Relaxed structures from a DFT study of an O vacancy holding one H in amorphous In-Ga-Zn oxide (In:Ga:Zn = 2:1:1)

They can include metastable forms and reference structures, such as a clean host or a free molecule. Learned potentials proposed many of the starting structures, and made any amorphous part.

A periodic cell (Ga18HIn36O98Zn18, charge +1), relaxed in HSE06:
171
Lattice="12.999 0 0 0 12.999 0 0 0 12.999" pbc="T T T"
In 6.504 0.551 0.014
In 7.56 9.168 0.032
In 10.232 4.48 0.191
O 7.804 7.163 0.156
Zn 0.762 1.116 0.257
O 1.302 2.951 0.312
O 7.896 12.047 0.314
O 9.531 9.576 0.537
O 0.585 10.291 0.533
In 3.382 2.653 0.591
O 10.974 12.413 0.578
In 0.523 4.787 0.779
In 6.463 3.731 0.95
In 10.438 1.336 1.041
O 8.426 4.743 1.032
In 2.293 11.684 1.008
O 4.499 4.417 1.054
In 12.902 8.201 1.119
O 5.29 1.714 1.185
O 11.61 3.229 1.417
O 12.128 6.214 1.477
Zn 3.574 7.994 1.675
Zn 5.497 10.695 1.658
O 8.449 1.149 1.828
Ga 8.064 6.405 1.801
O 0.673 12.82 1.793
In 12.114 11.299 1.909
O 1.734 7.758 1.992
Ga 8.345 12.266 2.121
O 7.407 9.033 2.349
O 3.896 11.921 2.29
O 11.72 9.251 2.456
In 9.512 9.191 2.624
O 2.889 2.046 2.712
O 9.539 6.991 2.693
O 4.66 9.188 2.744
O 6.672 11.833 2.739
Zn 4.565 0.878 2.805
O 1.484 4.886 2.755
O 6.52 6.453 2.859
O 9.778 11.382 2.852
O 7.057 3.793 3.012
O 11.034 1.128 3.074
Ga 11.817 2.773 3.201
Zn 1.417 0.756 3.292
In 11.272 6.096 3.371
Ga 6.135 8.217 3.437
Ga 1.635 6.638 3.45
In 7.995 2.109 3.627
Ga 2.043 3.412 3.675
Zn 3.707 10.717 3.85
O 0.441 2.386 4.027
O 11.032 4.162 4.021
O 12.447 11.302 4.098
O 5.93 1.357 4.176
Ga 6.719 5.156 4.228
O 12.995 6.97 4.216
O 3.127 6.916 4.424
Zn 11.813 9.432 4.513
In 10.636 12.574 4.465
O 8.5 0.224 4.571
O 9.888 8.915 4.687
In 6.545 12.402 4.713
O 2.168 12.826 4.743
O 2.422 9.772 4.891
O 5.772 8.053 5.216
O 4.697 11.749 5.203
O 2.694 3.759 5.299
O 5.402 4.452 5.267
O 8.957 2.746 5.358
Zn 3.715 5.395 5.435
O 7.889 5.949 5.397
Zn 9.239 7.275 5.537
In 1.082 11.225 5.516
Zn 5.445 2.584 5.621
O 10.891 6.228 5.672
In 3.749 8.435 5.924
Zn 12.932 1.951 5.952
In 10.271 4.224 5.999
Ga 12.553 6.988 6.032
Ga 3.498 12.882 6.044
O 11.56 0.615 6.086
O 10.138 11.434 6.133
O 12.402 8.787 6.262
In 8.498 1.066 6.52
Zn 9.522 9.759 6.483
Zn 6.713 6.991 6.709
O 4.266 1.409 6.754
O 6.974 12.412 6.784
Zn 2.677 2.743 6.93
O 1.313 1.473 7.136
O 11.925 3.345 7.084
O 0.667 6.087 7.122
O 3.812 6.523 7.103
O 6.875 2.273 7.189
O 8.663 8.284 7.26
O 4.793 9.78 7.255
O 0.001 11.384 7.289
O 2.603 11.829 7.255
Ga 11.277 12.198 7.407
Ga 6.022 11.047 7.575
O 9.175 4.391 7.731
O 2.254 8.822 7.769
Zn 0.377 9.472 7.78
O 6.451 5.348 7.892
O 9.744 0.519 8.012
Ga 7.442 3.848 8.001
H 6.169 7.92 8.107
Zn 11.243 1.883 8.224
O 2.662 4.14 8.324
In 2.233 6.854 8.427
In 5.607 1.066 8.541
In 0.01 4.657 8.472
In 4.579 4.952 8.483
In 1.274 12.941 8.509
In 3.368 10.39 8.666
O 10.363 10.863 8.682
O 7.35 10.519 8.782
O 5.037 12.023 8.904
O 12.186 0.223 9.023
O 11.24 5.487 9.241
In 8.72 12.104 9.202
O 5.087 2.967 9.261
In 8.355 8.669 9.289
Ga 9.692 4.487 9.526
Zn 5.419 7.667 9.577
O 12.939 9.211 9.612
O 7.364 0.602 9.739
O 2.748 0.974 9.709
O 10.502 2.779 9.819
O 0.531 3.201 9.847
O 7.908 3.647 9.831
O 0.904 6.224 9.847
Ga 11.263 9.803 9.864
O 4.059 6.314 10.024
O 1.935 11.389 9.98
In 2.593 2.978 10.078
O 10.218 8.355 10.229
O 4.725 9.493 10.249
O 7.174 7.498 10.487
In 6.179 10.998 10.73
In 8.701 1.905 10.812
Ga 11.649 12.812 10.752
Zn 5.966 3.376 10.922
In 11.36 6.692 10.881
O 9.784 12.922 10.924
In 12.067 2.932 11.247
O 9.418 5.52 11.244
O 2.315 8.509 11.209
O 8.151 10.296 11.159
O 11.74 11.009 11.247
In 3.307 12.626 11.165
Ga 1.378 6.963 11.44
In 0.902 10.047 11.357
O 3.824 3.464 11.627
Ga 7.674 6.145 11.623
O 5.326 12.663 11.589
O 12.538 1.005 11.792
O 6.245 5.037 11.962
Ga 3.992 9.138 11.964
O 11.982 4.84 12.103
O 12.749 7.765 12.056
O 7.097 2.366 12.232
In 4.134 5.585 12.294
O 3.061 10.754 12.345
O 10.051 2.521 12.38
In 9.684 11.273 12.378
O 2.006 5.766 12.627
O 5.691 10.027 12.802
O 2.635 0.534 12.913
O 4.319 7.609 12.968
